r²SCAN+rVV10 run on Li6OF4 (#166) finished: ΔH_f = -2.8 eV atom⁻¹
r²SCAN+U run on CuCoP2O7 (#1) finished: ΔH_f = -2.0 eV atom⁻¹
r²SCAN+rVV10 run on RbCuMn3Te4 (#44) finished: ΔH_f = -0.6 eV atom⁻¹
r2SCAN meta-GGA run on Nb2MoB4 (#71) finished: ΔH_f = -0.6 eV atom⁻¹
HSEsol run on CaMg7Te16O40 (#16) finished: ΔH_f = -1.6 eV atom⁻¹
r2SCAN meta-GGA run on Na3CuTe2 (#72) finished: ΔH_f = -0.8 eV atom⁻¹
HSE06 hybrid DFT run on CaHfF6 (#225) finished: ΔH_f = -4.0 eV atom⁻¹
GGA-PBE run on LiPdAs (#194) finished: ΔH_f = -0.5 eV atom⁻¹
r2SCAN meta-GGA run on CsRbNa2O2 (P4mm) finished: ΔH_f = -1.2 eV atom⁻¹
r²SCAN+U run on iron(III) vanadate (FeVO4) (#215) finished: ΔH_f = -1.9 eV atom⁻¹ [experimental value: FeVO4 (P-1): formation enthalpy -277.72 kcal/mol (298 K)]
r2SCAN meta-GGA run on cerium disilicide (CeSi2) (#63) finished: ΔH_f = -0.5 eV atom⁻¹ [experimental value: CeSi2 (I41/amd): formation enthalpy -50 kcal/mol, or -0.723 eV/atom (298 K)]
r2SCAN meta-GGA run on KMn2H5 (#150) finished: ΔH_f = 0.0 eV atom⁻¹
r2SCAN meta-GGA run on NbFe4Al5 (#12) finished: ΔH_f = -0.2 eV atom⁻¹
GGA-PBE run on LiBe2BO4 (#31) finished: ΔH_f = -2.5 eV atom⁻¹
r²SCAN+U run on Ni2MnO4 (#12) finished: ΔH_f = -1.4 eV atom⁻¹
r²SCAN+rVV10 run on NaCa3S2Br3 (#156) finished: ΔH_f = -2.2 eV atom⁻¹
GGA-PBEsol run on RaHfO3 (#221) finished: ΔH_f = -3.3 eV atom⁻¹
r²SCAN+U run on manganese(III) orthophosphate (MnPO4) (#82) finished: ΔH_f = -2.3 eV atom⁻¹
GGA-PBE run on FeHf2O5 (#63) finished: ΔH_f = -2.8 eV atom⁻¹
r²SCAN+U run on LiFeAsO4 (Imma) finished: ΔH_f = -1.8 eV atom⁻¹
r2SCAN meta-GGA run on Sr4CoO5 (#63) finished: ΔH_f = -2.6 eV atom⁻¹
r2SCAN meta-GGA run on BaRh6Sb4 (#107) finished: ΔH_f = -0.4 eV atom⁻¹
r²SCAN+rVV10 run on double perovskite Ca2CrReO6 finished: ΔH_f = -2.7 eV atom⁻¹
r2SCAN meta-GGA run on NaMoF4 (#109) finished: ΔH_f = -2.7 eV atom⁻¹